Calculated properties

Formula  Space group  Case  lab value  Method  Remark  Result
rhombohedral sodium lithium niobium oxide NaLiNb2O6  R3, #146  -  -  GGA-PBE  -  calculated bandgap 3.2 eV
hexagonal manganese telluride MnTe  P63/mmc, #194  0.5 GPa  -  vdW-DF  -  total magnetic moment per atom 0.0 μB/atom
B4N3As  P-6m2  -  -  PBE+D3(BJ)  -  crystal density 2.914 g/cm³; average nearest-neighbor distance 1.617 angstrom; lattice parameter a 2.801 angstrom; unit-cell parameter c 13.43 angstrom; average of the 3 shortest interatomic distances from the As site 1.617 angstrom
monoclinic magnesium zinc oxide Mg3Zn5O8  Pm, #6  ε_[001] = +1%, uniaxial  -  rigid-ion Morse (force field)  -  average volume per atom 12 Å³/atom
rhombohedral scandium indium gallium oxide Sc2InGaO6  R3, #146  -0.75% biaxial strain parallel to (0001)  -  GGA-PBE  -  effective mass of electrons 0.49 m_e
cubic BaZrO3  -  +2.4% uniaxial deformation along [001], cell otherwise fixed  unstrained BaZrO3 (cubic perovskite, Pm-3m): smallest direct gap = 5.3 eV (Γ-Γ)  PBE0@PBE  -  calculated direct gap Eg,dir 5.919 eV
orthorhombic cesium gold selenide CsAuSe  Cmcm, #63  +1.5% biaxial strain parallel to (001)  -  r²SCAN  without LO-TO splitting  highest-frequency Γ mode without LO–TO splitting 229 1/cm
hexagonal hafnium nitride HfN  P63/mmc, #194  -  -  RPBE  -  D(E) averaged from about 0.2 eV below to about 0.2 eV above EF 0.255 states/eV per atom